| formula | system | theory | remark | avg. bond length (cation layer no. 1 from the surface, top/bottom avg.) [Å] | avg. bond length (cation layer no. 2 from the surface, top/bottom avg.) [Å] |
|---|---|---|---|---|---|
| unsupported 3-cation-layer HfO2 (101) slab cleaved from the tetragonal P42/nmc phase | indices based on a 3.6 × 3.6 × 5.2 Å unit cell, F substituted for 4 O per 45 Å² on each face, 2 F per O removed | r2SCAN+rVV10 | not checked against measurements; it may have no barrier to the lower form; only metastable | 2.077 | 2.168 |
| polar o-phase (Pca21) ZrO2 (010) film with 4 layers of metal ions and vacuum on both sides | clean slab with relaxed in-plane lattice vectors, areas from the initial (as-cut) cell, polar axis along [001] | r2SCAN+rVV10 | not checked against measurements | 2.087 | 2.153 |